{"compound": "rubidium-intercalated graphite (RbC8)", "system": "crystal structure from r²SCAN, cell edges a, b, c in order of increasing length", "method": "r2SCAN + Boltzmann transport with a constant mean free path", "remark": "not checked against measurements", "orbital contribution to the transverse MR ratio (3-axis avg., B·λ = 100 T·nm) [%]": 1.5, "orbital contribution to the transverse MR ratio (3-axis avg., B·λ = 1000 T·nm) [%]": 52, "orbital Δρ/ρ (B ∥ I, three-axis average, Bℓ = 100 T nm) [%]": 0.84, "orbital Δρ/ρ (B ∥ I, three-axis average, Bℓ = 1000 T nm) [%]": 23}
{"compound": "3-atom Au cluster on Ru(0001), with a full layer of H in fcc hollows", "method": "r2SCAN+rVV10", "remark": "this method missed its lab check; reactions weren't searched for, so a lower one may exist", "energy of a surface-bond-breaking form relative to the ground-state intact form [eV]": 0.07}
{"compound": "elementary step CHC(O)CHC(C)O* + O* → CC(O)CHC(C)O* + OH* on Mo(111)", "method": "optB88-vdW//rev-vdW-DF2", "remark": "not checked against measurements", "surface reaction energy ΔE, each adsorbate in its own cell [eV]": 0.79}
{"compound": "Hf–O bond cleavage in Hf(OH)3-OHf(OH)3 (HfO2 cluster model) by HO2⁻ in aqueous solution with the anion's O–O bond left intact", "system": "extra explicit waters: 3, etchant: 1 M, path: new group binds to the metal first", "method": "LC-ωPBE-D3(BJ)/SMD//B3LYP-D4", "remark": "this method missed its lab check; the metal has fewer neighbors than in many solids, so may react far more easily than its film; the metal may hold too few waters; ωB97M-V's barriers on metals are below measured ones; forms with a further bridge, which can be much lower, were left out", "Gibbs free energy barrier at 25 °C (largest rise from the reactants or any preceding minimum) [kJ/mol]": 61.5, "log10 of the reaction rate per bond in 1/s from the Eyring equation at 25 °C with 1 M etchant": 2.0}